{"compound": "W2Co2CuAl3", "space_group": "Pmmm", "system": "+1.5% biaxial strain in the (100) plane", "method": "PET-OMat-S (machine-learned potential)", "remark": "doubtful: it relaxed to a cell whose proportions differ from the given one's by over 8%", "volume per atom [Å3/atom]": 13.6}
{"compound": "AgAl", "space_group": "C2/m", "system": "+1% biaxial strain in the (100) plane", "method": "optB88-vdW", "computed bandgap energy [eV]": 0.00}
{"compound": "Sn2BaPAs", "space_group": "P4mm", "method": "DFT (PBEsol)", "volume per atom [Å3/atom]": 33.1}
{"compound": "NiRuGeSi", "space_group": "P21/m", "system": "on the lattice of CoNiGeSi", "method": "DFT (PBE)", "DOS within ~0.2 eV of EF [states/eV per atom]": 0.411}